Computed values

At the r2SCAN+D3(BJ) level, tetragonal ordered Sr0.5Ca0.5TiO3 (space group I-42m) ([100]–[001] shear strain: +3%) shows a calculated direct gap Eg,dir of 2.725 eV.
At the PET-OMat-S+D3(BJ) (machine-learned potential) level, a freestanding sheet of GeSe2 shows a ΔHf of -0.1 eV per atom.